Computed values

At the r²SCAN+rVV10 level, Tl2Sn2S3 [C2/c] shows a ρ_calc of 6.44 g/cm^3, an E_compound − E_competing phases of -9 meV per atom and a cohesive energy of 3.47 eV/atom. In experiments on Tl2Sn2S3 (monoclinic), the density is 6.55 g/cm³ (X-ray).
According to r²SCAN+rVV10, cubic barium zirconate has a ρ_calc of 6.23 g/cm^3, an E_compound − E_competing phases of -54 meV per atom and a cohesive energy of 7.02 eV/atom. Experimentally, it has a density of 6.26 g/cm³ (cubic, theoretical density).
At the r²SCAN+rVV10 level, orthorhombic TiRhAs [Pnma, no. 62] shows a ρ_calc of 8.43 g/cm^3, a cohesive energy of 5.58 eV/atom and a DOS at EF of 0.14 per eV per atom.
According to DFT-PBE, cubic Laves phase NaPt2 has a ρ_calc of 12.61 g/cm^3, an E_compound − E_competing phases of -221 meV per atom, a cohesive energy of 4.41 eV/atom and a DOS at EF of 0.37 per eV per atom.
According to optB86b-vdW, Sn7MoF32 [P4/mmm] has a ρ_calc of 4.76 g/cm^3 and an E_compound − E_competing phases of 41 meV per atom.
At the DFT-r2SCAN level, tetragonal LaAl2 (lanthanum dialuminide) [I41/amd, no. 141] shows a ρ_calc of 4.16 g/cm^3, an E_compound − E_competing phases of 38 meV per atom, a cohesive energy of 4.21 eV/atom and a DOS at EF of 0.70 per eV per atom. In experiments on LaAl2 (Fd-3m), the density is 4.74 g/cm³ (X-ray density).
According to DFT-PBE, tetragonal NbRh4 [I4/m, no. 87] has a ρ_calc of 11.39 g/cm^3, an E_compound − E_competing phases of 96 meV per atom, a cohesive energy of 6.31 eV/atom and a DOS at EF of 1.03 per eV per atom.
According to r²SCAN+rVV10, cubic BaP [Fm-3m, no. 225] has a ρ_calc of 3.96 g/cm^3, an E_compound − E_competing phases of 449 meV per atom, a cohesive energy of 3.68 eV/atom and a DOS at EF of 1.45 per eV per atom.
At the DFT-r2SCAN level, orthorhombic RhZn2 [Pnma, no. 62] shows a ρ_calc of 9.57 g/cm^3, an E_compound − E_competing phases of 9 meV per atom, a cohesive energy of 3.21 eV/atom and a DOS at EF of 0.32 per eV per atom.
At the DFT-r2SCAN level, orthorhombic Au2TlP2 [Cmcm, no. 63] shows a ρ_calc of 10.31 g/cm^3, an E_compound − E_competing phases of -62 meV per atom, a cohesive energy of 3.34 eV/atom and a DOS at EF of 0.29 per eV per atom.
At the DFT-r2SCAN level, hexagonal Mg3BeAl8O16 [P63mc, no. 186] shows a ρ_calc of 3.59 g/cm^3, an E_compound − E_competing phases of -4 meV per atom and a cohesive energy of 6.22 eV/atom. In experiments on it, the density is 3.613 g/cm³ (taaffeite, single crystal, natural gemstone 1).
At the DFT-r2SCAN level, orthorhombic LuNiSi3 [Cmmm, no. 65] shows a ρ_calc of 6.76 g/cm^3, a cohesive energy of 5.27 eV/atom and a DOS at EF of 0.225 per eV per atom.